Computed values

The reaction Al* + 3 F* + H(Me2amd)(g) → Al vacancy + AlF2(Me2amd)(g) + HF(g) (Me2amd = N,N'-dimethylacetamidinate) at a top Al atom (originally bonded to 3 O and 3 F) on fluorinated α-Al₂O₃(0001) with 15.3 F/nm² (periodic surface cell, 1.37 nm² in area) was studied in rev-vdW-DF2//r²SCAN+rVV10 (remark: r2SCAN+rVV10 missed its lab check on which materials etch), where its energy change of the overall reaction per etched atom equals 3.65 eV.
Within ωB97M-V//r²SCAN+rVV10, the reaction Al* + 3 F* + SiI4(g) → AlF2I(g) + SiFI3(g) at the added Al atom (originally bonded to 5 F) on α-AlF3(01-12) with one added AlF3 unit (1.92 nm² cell) (remark: r2SCAN+rVV10 missed its lab check on which materials etch) is found to have an energy change of the overall reaction per etched atom of 3.06 eV.
Within HSE06-D3(BJ)//r²SCAN+rVV10, the reaction Hf* + 4 F* + Zn(C2H5)2(g) → Hf vacancy + HfF3(C2H5)(g) + ZnF(C2H5)(g) at a top Hf atom (originally bonded to already come out onto the surface, 6.3 Å from its site, and has 6 F) on m-HfO₂(-111) fluorinated to 18.3 F per nm² (on a reconstructed surface, cell area 1.31 nm²) (remark: r2SCAN+rVV10 missed its lab check on which materials etch; the surface has many rebuilt forms, and lower ones may exist; the surface is metastable, as it has a lower form) is found to have an energy change of the overall reaction per etched atom of 3.66 eV.
Within rev-vdW-DF2//r²SCAN+rVV10, the reaction Zn* + 2 F* + HNMe2(g) → Zn vacancy + ZnF(NMe2)(g) + HF(g) at a top Zn atom (originally bonded to 4 F and 1 O) on fluorinated hexagonal wurtzite (P6_3mc) ZnO(10-10) with 11.9 F/nm² (periodic surface cell, 1.34 nm² in area) (remark: r2SCAN+rVV10 missed its lab check on which materials etch; the surface is metastable, as it has a lower form) is found to have an energy change of the overall reaction per etched atom of 2.73 eV.
Within HSE06-D3(BJ)//r²SCAN+rVV10, the reaction In* + 3 F* + SiH4(g) → In vacancy + InHF2(g) + SiH3F(g) at a top In atom (originally bonded to 6 F) on (01-12)-oriented InF₃ surface (periodic surface cell, 1.17 nm² in area) (remark: r2SCAN+rVV10 missed its lab check on which materials etch) is found to have an energy change of the overall reaction per etched atom of 3.78 eV.
Within ωB97M-V//r²SCAN+rVV10, the etch reaction HfF4(s) + HBr(g) → HfF3Br(g) + HF(g) of HfF₄ (bulk) (space group C2/c) (remark: only r2SCAN+rVV10 has a lab check's verdict) is found to have an energy change of the overall reaction per etched atom of 2.95 eV.
The reaction Hf* + 4 F* + 2 pyridine(g) → Hf vacancy + HfF4(py)2(g) (py = pyridine) at a top Hf atom (originally bonded to 6 F) on (100)-oriented HfF₄ surface (periodic surface cell, 1.52 nm² in area) was studied in r²SCAN+rVV10 (remark: not checked against measurements), where its energy change of the overall reaction per etched atom equals 1.37 eV.
Within rev-vdW-DF2//r²SCAN+rVV10, the reaction Fe* + 3 Hacac(g) → Fe vacancy holding 3 H + Fe(acac)3(g) at a top Fe atom (originally bonded to 5 O) on clean α-Fe₂O₃(01-12) (periodic surface cell, 1.35 nm² in area) (remark: r2SCAN+rVV10 missed its lab check on which materials etch; another spin state is close in energy) is found to have an energy change of the overall reaction per etched atom of -0.80 eV.